Calculations on tetragonal Mg2CuGaSe4 (space group I-42m, No. 121) with PBEsol yield an elastic Debye temperature of 248.2 K.